Calculated properties

At the r²SCAN level, BC2Mn6Si (Amm2, orthorhombic) shows a net magnetic moment μ of 1.5 μB/atom.
According to r²SCAN, CaAuSn (F-43m) has a net magnetic moment μ of 0.0 μB/atom.
According to GGA-PBE, cubic S2Ti has a net magnetic moment μ of 0.0 μB/atom.
According to r²SCAN, matlockite-type ClGdO has a net magnetic moment μ of 0.0 μB/atom.
At the HSE level, Lu4In2O9 (C2/m) shows a net magnetic moment μ of 0.0 μB/atom.
At the r²SCAN+rVV10 level, Ba2O4Zr (P4/mmm, tetragonal) shows a net magnetic moment μ of 0.0 μB/atom.
According to r²SCAN, Co12Ni5Y2 (C2/m, monoclinic) has a net magnetic moment μ of 1.2 μB/atom.
At the r²SCAN+U level, tetrahedral FeLiO2 shows a net magnetic moment μ of 0.0 μB/atom.
At the r²SCAN+U level, Mg2MnO3 (I4/mmm, tetragonal) shows a net magnetic moment μ of 0.0 μB/atom.
According to r²SCAN, KLaNbO5Tl (P4/nmm, tetragonal) has a net magnetic moment μ of 0.0 μB/atom.
According to GGA-PBE, Ba3MgSi2 (P21/m, monoclinic) has a net magnetic moment μ of 0.0 μB/atom.
At the r²SCAN level, Ga4NiPt2 (P4/mmm, tetragonal) shows a net magnetic moment μ of 0.0 μB/atom.